DFT results

[rVV10] orthorhombic pentatantalum trisilicide (Ta5Si3) [Fmmm, #69]: electronic density of states near the Fermi level (within about 0.4 eV) = 0.372 states/eV per atom